Compound  Space group  Theory  Result
K5La4Si4O16F  I-4, no. 82  DFT (r2SCAN)  DOS effective mass m_d* of the conduction band 24 mₑ; N_c at 300 K 3e+21 cm^-3; ΔE to next CB 0.03 eV; hole effective mass m_p* 11 mₑ; valence band DOS mass 14 mₑ; N_V (300 K) 1.3e+21 cm^-3
CuInHfS4  Imma  DFT (r2SCAN)  DOS effective mass m_d* of the conduction band 0.37 mₑ; N_c at 300 K 5.7e+18 cm^-3; ΔE to next CB 0.54 eV; hole effective mass m_p* 0.92 mₑ; valence band DOS mass 1.2 mₑ; N_V (300 K) 3.5e+19 cm^-3
Ba2Pb2YCu3O8  P2221  DFT (r2SCAN)  DOS effective mass m_d* of the conduction band 1.6 mₑ; N_c at 300 K 5.1e+19 cm^-3; CB1–CB2 separation within the CBM spin channel 0.00 eV; hole effective mass m_p* 1.3 mₑ; valence band DOS mass 3.5 mₑ; N_V (300 K) 1.7e+20 cm^-3
Ce6CdSi2S14  P3  DFT (r2SCAN)  DOS effective mass m_d* of the conduction band 7.6 mₑ; N_c at 300 K 5.3e+20 cm^-3; CB1–CB2 separation within the CBM spin channel 0.00 eV; spin splitting between the conduction band edges 0.26 eV; valence band DOS mass 24 mₑ; N_V (300 K) 2.9e+21 cm^-3